Compound	Symmetry	System	Method	Remark	Result
MgBaOPo	P6₃mc, No. 186	-	PBEsol	without LO-TO splitting	highest zone-center phonon 613 cm⁻¹
Rb₂BrI	R-3m, No. 166	-	PBEsol	-	lowest optical phonon at the zone centre (negative if imaginary) 56.90 cm⁻¹
Gd3ScC	Pm-3m	-	sX-LDA	-	magnetic moment 5.23 μB per atom
Zr₂WHfC₄	Pmmm, No. 47	-	PET-OMat-S (machine-learned potential)	-	shear modulus (Hill average) 176.5 GPa; Young's modulus (Hill average) 428.8 GPa; Poisson's ratio (Hill average) 0.214; longitudinal speed of sound in a polycrystal 6.917 km/s; transverse speed of sound in a polycrystal 4.170 km/s; elastic Debye temperature 597.6 K
Ca2GaSbO6	I4/m	-	r2SCAN+D3(BJ)	-	volume 11.4 Å³ per atom
Ti₂VHfS₈	P3m1, No. 156	-	rVV10	-	volume 20.0 Å³ per atom
Sc₂CuAsS₂	I-4m2, No. 119	-	HSE06	-	calculated band gap 1.89 eV
RhPd₃	Pm-3m, No. 221	-	HSE06	-	formation energy 0.10 eV per atom
Zn4O3S	I-42m	at 4 GPa	PBEsol	doubtful	mean electronic relative permittivity 5.764; long-wavelength refractive index (mean over directions) 2.401
HgAgNaGeSSe₃	P1, No. 1	biaxially strained by -1% in the (010) plane	PET-OMat-S (machine-learned potential)	-	lowest optical phonon at the zone centre (negative if imaginary) 25.25 cm⁻¹
RuCuIn	P4/nmm	-	PBEsol	-	lowest optical phonon at the zone centre (negative if imaginary) 69.41 cm⁻¹
Y₄Se₃S	Pm-3m, No. 221	-	PET-OMAD-S (machine-learned potential)	without LO-TO splitting	highest zone-center phonon 243 cm⁻¹
ZnPtAgHf	I-4m2, No. 119	-	LDA	-	formation energy -0.51 eV per atom
potassium hydrosulfide	P2₁/m, No. 11	-	PET-MAD-S 1.6+D3(BJ) (machine-learned potential)	-	lowest optical phonon at the zone centre (negative if imaginary) 57.46 cm⁻¹
Mg₄Hg₂SeTe₅	P3m1, No. 156	-	SOGGA	-	elastic constant C44 9.32 GPa; Poisson's ratio (Hill average) 0.375; longitudinal speed of sound in a polycrystal 3.240 km/s; transverse speed of sound in a polycrystal 1.449 km/s; elastic Debye temperature 152.6 K
SnCdPbS₃	P3m1, No. 156	biaxially strained by +0.75% in the (0001) plane	HSE06	-	lattice constant a 4.102 Å; lattice constant c 9.852 Å; density 6.182 g/cm³; mean distance to the nearest neighbour 2.846 Å; shortest distance from S to its first shell of neighbours 2.760 Å; longest distance from S to its first shell of neighbours 2.989 Å